Computed values

r²SCAN run on Fe13Co3 in Pm-3m finished: largest atomic moment = 2.83 μB, magnetisation = 2.51 T, size of the spin polarisation at Fermi level = 44 %, lead of parallel spins over the best other order = 86 meV per magnetic atom
r²SCAN run on trigonal FeGaO₆Te in P3̄1c finished: shear modulus = 97 GPa, Young's modulus = 247 GPa
derived from HSE06, and from the study of doping limits (r²SCAN, against HSE06's band edges) run on tetragonal BCu₂InSe₄ in I4̄ finished: span between the two doping limits = 0.95 eV
r²SCAN run on tetragonal Al₈CoY₂ in P4/mmm finished: spin polarisation of the current, negative for the minority spin = 0.00 %, lowest plasma frequency of any direction = 2.74 eV, highest plasma frequency of any direction = 5.16 eV, resistivity times mean free path = 17.7 10⁻¹⁶ Ω m², resistivity times mean free path, along the best axis = 13.8 10⁻¹⁶ Ω m², resistivity times mean free path, along the worst axis = 40.3 10⁻¹⁶ Ω m²
GGA-PBEsol run on orthorhombic GaLu₂Ni₂ in Immm finished: volume = 16.9 Å³/atom
r²SCAN run on tetragonal ordered Hf₀.₅Zr₀.₅ in P4/mmm (remark: 31% if the elements aren't told apart) finished: share of the equilibrium shape on its main form of face = 22 %
GGA-PBEsol run on Cd₂Ir₂O₇ pyrochlore finished: net moment = 0.00 μB/atom
r²SCAN+rVV10 run on trigonal O₈Rb₃ScV₂ in P3̄m1 finished: volume = 16.1 Å³/atom
HSE run on hexagonal Al₃BC₃ in P6₃/mmc finished: theoretical least direct gap = 3.22 eV
r²SCAN run on tetragonal Mg₂Sc₂Zr in I4/mmm finished: shear modulus = 36 GPa, Young's modulus = 89 GPa
r²SCAN+rVV10 run on hexagonal GeSb₄Te₇(101̄4) slab in P3̄m1 finished: surface energy = 0.38 J/m2
r²SCAN run on orthorhombic Ho₃O₇Sb in Cmcm finished: depth of the self-trapped hole's level = 1.84 eV, hole self-trapping energy = 0.62 eV